Simulation summary

Formula	Symmetry	Case	Theory	Remark	Result
3C-SiC	F-43m	Ca on C's site, in the growth that favours it most, with chemical potentials relative to the elements of -0.63 eV for Ca and -0.03 eV for C	r2SCAN with HSE06 band edges	not converged with the cell's size; not checked against measurements	energy of formation for net charge +2 with the electron chemical potential at the VBM 7.07 eV; energy of formation for net charge +1 with the electron chemical potential at the VBM 8.63 eV; energy of formation for net charge 0 with the electron chemical potential at the VBM 10.80 eV; formation energy with the Fermi level at midgap 9.30 eV
rhombohedral molybdenum disulfide	-	O at the S position (O<sub>S</sub>), Wyckoff 3a site with 3 Mo neighbours, mean distance 2.40 Å, under the most favourable growth conditions, Δμ_O = -1.98 eV and Δμ_S = -0.22 eV relative to the elemental phases	r2SCAN+rVV10 with HSE06 band edges	not checked against measurements	energy of formation for net charge 0 with the electron chemical potential at the VBM 0.53 eV; formation energy with the Fermi level at midgap 0.53 eV
t-zirconia	-	Re at the Zr position (Re<sub>Zr</sub>), at the chemical-potential limit giving the lowest formation energy, Δμ(Re) = 0 eV, Δμ(Zr) = -6.23 eV (elemental references)	r2SCAN with HSE06 band edges	not checked against measurements	energy of formation for net charge +3 with the electron chemical potential at the VBM -6.57 eV; energy of formation for net charge +2 with the electron chemical potential at the VBM -4.38 eV; energy of formation for net charge +1 with the electron chemical potential at the VBM -1.77 eV; energy of formation for net charge 0 with the electron chemical potential at the VBM 2.12 eV; energy of formation for net charge -1 with the electron chemical potential at the VBM 6.52 eV; formation energy with the Fermi level at midgap 1.09 eV
A-lanthanum oxide	-	Mo at an interstitial site (Mo<sub>i</sub>), chemical potentials referenced to the elemental phases	HSE06	a lower state may be missing; a hybrid suits this metal reservoir poorly; not checked against measurements	energy of formation for net charge 0 with the electron chemical potential at the VBM 5.10 eV
2H-molybdenum diselenide	-	Cl at an interstitial site (Cl<sub>i</sub>), growth conditions chosen to minimise the dopant's formation energy, Cl chemical potential -1.2 eV referenced to the element	r2SCAN+rVV10 with HSE06 band edges	a lower state may be missing; not converged with the cell's size; not checked against measurements	energy of formation for net charge +1 with the electron chemical potential at the VBM 3.21 eV; energy of formation for net charge -1 with the electron chemical potential at the VBM 3.84 eV; formation energy with the Fermi level at midgap 3.15 eV
monoclinic ordered Hf<sub>0.5</sub>Zr<sub>0.5</sub>O<sub>2</sub>	P2<sub>1</sub>	Si at an interstitial site (Si<sub>i</sub>), ordered structure, atoms exchanged with the bulk elements	HSE06	a lower state may be missing; the guest may have taken a host atom's site; not checked against measurements	energy of formation for net charge -4 with the electron chemical potential at the VBM 26.13 eV
α-AlF3	R-3c	S on F's site, in the growth that favours it most, with chemical potentials relative to the elements of 0 eV for S and -4.13 eV for F	r2SCAN with HSE06 band edges	not checked against measurements	energy of formation for net charge +1 with the electron chemical potential at the VBM -0.76 eV; energy of formation for net charge 0 with the electron chemical potential at the VBM 2.92 eV; energy of formation for net charge -1 with the electron chemical potential at the VBM 9.43 eV; formation energy with the Fermi level at midgap 2.92 eV
wurtzite beryllium oxide	-	F at the O position (F<sub>O</sub>), at the chemical-potential limit giving the lowest formation energy, Δμ(F) = -5.26 eV, Δμ(O) = -5.95 eV (elemental references)	r2SCAN with HSE06 band edges	not checked against measurements	energy of formation for net charge +1 with the electron chemical potential at the VBM -4.02 eV; energy of formation for net charge 0 with the electron chemical potential at the VBM 4.37 eV; energy of formation for net charge -1 with the electron chemical potential at the VBM 11.93 eV; formation energy with the Fermi level at midgap 0.76 eV
zinc oxide	-	H at the O position (H<sub>O</sub>), at the chemical-potential limit giving the lowest formation energy, Δμ(H) = -0.71 eV, Δμ(O) = -3.28 eV (elemental references)	r2SCAN with HSE06 band edges	not checked against measurements	energy of formation for net charge +1 with the electron chemical potential at the VBM -0.89 eV; formation energy with the Fermi level at midgap 0.39 eV
alpha-quartz germanium dioxide	P3<sub>1</sub>21	Al at an interstitial site (Al<sub>i</sub>), growth conditions chosen to minimise the dopant's formation energy, Al chemical potential -4.44 eV referenced to the element	r2SCAN with HSE06 band edges	a lower state may be missing; an unsure finite-size correction; not checked against measurements	energy of formation for net charge +3 with the electron chemical potential at the VBM -6.17 eV; formation energy with the Fermi level at midgap 2.06 eV
zinc blende cadmium sulfide	F-43m	Ag at the Cd position (Ag<sub>Cd</sub>), at the chemical-potential limit giving the lowest formation energy, Δμ(Ag) = -0.17 eV, Δμ(Cd) = -1.58 eV (elemental references)	r2SCAN with HSE06 band edges	not checked against measurements	energy of formation for net charge +2 with the electron chemical potential at the VBM 1.25 eV; energy of formation for net charge -1 with the electron chemical potential at the VBM 1.78 eV; formation energy with the Fermi level at midgap 0.73 eV
ZnTe	F-43m	Fe on Zn's site, in the growth that favours it most, with chemical potentials relative to the elements of 0 eV for Fe and -0.87 eV for Zn	r2SCAN+rVV10 with HSE06 band edges	not checked against measurements	energy of formation for net charge +1 with the electron chemical potential at the VBM 0.09 eV; energy of formation for net charge 0 with the electron chemical potential at the VBM 0.43 eV; energy of formation for net charge -1 with the electron chemical potential at the VBM 1.95 eV; energy of formation for net charge -2 with the electron chemical potential at the VBM 5.05 eV; formation energy with the Fermi level at midgap 0.43 eV
2H-tungsten disulfide	-	N at the S position (N<sub>S</sub>), at the chemical-potential limit giving the lowest formation energy, Δμ(N) = -1.03 eV, Δμ(S) = -1.36 eV (elemental references)	r2SCAN+rVV10 with HSE06 band edges	not checked against measurements	energy of formation for net charge 0 with the electron chemical potential at the VBM 1.52 eV; energy of formation for net charge -1 with the electron chemical potential at the VBM 1.68 eV; formation energy with the Fermi level at midgap 0.89 eV
2H-molybdenum ditelluride	-	S at the Te position (S<sub>Te</sub>), at the chemical-potential limit giving the lowest formation energy, Δμ(S) = -1.39 eV, Δμ(Te) = -0.35 eV (elemental references)	r2SCAN+rVV10 with HSE06 band edges	not checked against measurements	energy of formation for net charge 0 with the electron chemical potential at the VBM 0.17 eV; formation energy with the Fermi level at midgap 0.17 eV
tetragonal barium titanate	-	Na at the Ti position (Na<sub>Ti</sub>), at the chemical-potential limit giving the lowest formation energy, Δμ(Na) = -1.91 eV, Δμ(Ti) = -8.88 eV (elemental references)	r2SCAN with HSE06 band edges + a polaron self-interaction correction	the perfect host is probably unstable at 0 K; not checked against measurements	energy of formation for net charge -2 with the electron chemical potential at the VBM 4.63 eV
ferroelectric orthorhombic hafnium oxide	-	P at an interstitial site (P<sub>i</sub>), growth conditions chosen to minimise the dopant's formation energy, P chemical potential 0 eV referenced to the element	r2SCAN with HSE06 band edges	a lower state may be missing; not checked against measurements	energy of formation for net charge +3 with the electron chemical potential at the VBM -4.15 eV; energy of formation for net charge +2 with the electron chemical potential at the VBM 0.02 eV; energy of formation for net charge +1 with the electron chemical potential at the VBM 2.73 eV; energy of formation for net charge 0 with the electron chemical potential at the VBM 6.88 eV; energy of formation for net charge -1 with the electron chemical potential at the VBM 10.21 eV; energy of formation for net charge -2 with the electron chemical potential at the VBM 15.14 eV
GeAsSe	Pnna	F on Se's site, in the growth that favours it most, with chemical potentials relative to the elements of -3.33 eV for F and -0.5 eV for Se	r2SCAN+rVV10 with HSE06 band edges	not checked against measurements	energy of formation for net charge +1 with the electron chemical potential at the VBM 0.29 eV; energy of formation for net charge 0 with the electron chemical potential at the VBM 1.46 eV; energy of formation for net charge -1 with the electron chemical potential at the VBM 2.67 eV; formation energy with the Fermi level at midgap 1.42 eV
monoclinic Al<sub>7</sub>BN<sub>8</sub>	Cm	Mg at the Al position (Mg<sub>Al</sub>), ordered alloy, Wyckoff position 4b coordinated by 4 N atoms at 1.90 Å on average, using elemental reservoirs	HSE06	not checked against measurements	energy of formation for net charge +2 with the electron chemical potential at the VBM 1.03 eV; energy of formation for net charge +1 with the electron chemical potential at the VBM 2.10 eV
indium arsenide	-	C at an interstitial site (C<sub>i</sub>), growth conditions chosen to minimise the dopant's formation energy, C chemical potential 0 eV referenced to the element	r2SCAN+rVV10 with HSE06 band edges	a lower state may be missing; not checked against measurements	energy of formation for net charge +3 with the electron chemical potential at the VBM 5.40 eV; energy of formation for net charge +2 with the electron chemical potential at the VBM 4.55 eV; energy of formation for net charge +1 with the electron chemical potential at the VBM 4.49 eV; formation energy with the Fermi level at midgap 4.70 eV
corundum-type gallium oxide	-	In at the Ga position (In<sub>Ga</sub>), at the chemical-potential limit giving the lowest formation energy, Δμ(In) = -3.04 eV, Δμ(Ga) = -3.53 eV (elemental references)	r2SCAN with HSE06 band edges	not checked against measurements	energy of formation for net charge 0 with the electron chemical potential at the VBM 0.65 eV; formation energy with the Fermi level at midgap 0.65 eV
ferroelectric lithium niobate	-	W at the Li position (W<sub>Li</sub>), at the chemical-potential limit giving the lowest formation energy, Δμ(W) = 0 eV, Δμ(Li) = -2.22 eV (elemental references)	r2SCAN with HSE06 band edges	an unsure finite-size correction; not checked against measurements	energy of formation for net charge +5 with the electron chemical potential at the VBM -16.64 eV; formation energy with the Fermi level at midgap -4.07 eV
zinc-blende GaAs	F-43m	Cd on Ga's site, in the growth that favours it most, with chemical potentials relative to the elements of -0.23 eV for Cd and -0.8 eV for Ga	r2SCAN with HSE06 band edges	not checked against measurements	energy of formation for net charge -1 with the electron chemical potential at the VBM 1.01 eV; formation energy with the Fermi level at midgap 0.33 eV
2H-WSe2	P63/mmc	interstitial O, in the growth that favours it most, with chemical potentials relative to the elements of -2.5 eV for O	r2SCAN+rVV10 with HSE06 band edges	a lower state may be missing; not checked against measurements	energy of formation for net charge 0 with the electron chemical potential at the VBM 2.15 eV; formation energy with the Fermi level at midgap 2.15 eV
rutile tin dioxide	P4<sub>2</sub>/mnm	P at the O position (P<sub>O</sub>), at the chemical-potential limit giving the lowest formation energy, Δμ(P) = -1.71 eV, Δμ(O) = -2.81 eV (elemental references)	r2SCAN with HSE06 band edges	not checked against measurements	energy of formation for net charge +1 with the electron chemical potential at the VBM 2.93 eV; energy of formation for net charge 0 with the electron chemical potential at the VBM 5.64 eV; energy of formation for net charge -1 with the electron chemical potential at the VBM 8.68 eV